Simulation summary

PBEsol gives Ru2TiTa [P4/mmm, #123] (+1.5% biaxial strain parallel to (100)) a c-axis lattice parameter of 6.348 Å, a crystal density of 11.92 g/cm^3, a mean nearest-neighbour distance of 2.675 Å, a smallest first-neighbour distance of titanium of 2.657 Å, a longest Ti–neighbour distance in the first coordination sphere of 2.657 Å and a strain component in the direction normal to (100) of -1.357 %.
HSE06@PBE predicts that Sb2Se3 [Pnma, #62] has a calculated min. direct gap of 1.245 eV. Measurements on it find a smallest direct gap of 1.17 eV (orthorhombic, 298 K).